Computed values

* 8-formula-unit SrZrO$_3$ perovskite supercell with 4 Sn substituted for Zr, one quasi-random cell, stress-free: GGA-PBEsol (remark: not checked against measurements) ΔE vs. 0.5 SrZrO$_3$ (perovskite) + 0.5 SrSnO$_3$ (perovskite) -45.3 meV per formula unit